DFT results

Formula & Space group & Case & Method & Result \\
\hline
Sn2CGe & P3m1 & - & r2SCAN & V/N 22.0 Å³/atom \\
Ti4Cu3Hg & I4/mmm, no. 139 & - & r2SCAN & highest phonon frequency at q = 0 for the cell used in the calculation 305.6 cm-1 \\
RbK5P2 & P3m1 & +0.75% biaxial strain in the (0001) plane & PET-OMat-S+D3(BJ) (machine-learned potential) & V/N 35.2 Å³/atom \\
Ba2TaSnO6 & P4/mmm, no. 123 & - & MACE-MPA-0 (machine-learned potential) & lowest Γ-point phonon frequency excluding acoustic modes (imaginary reported as negative) -57.82 cm-1 \\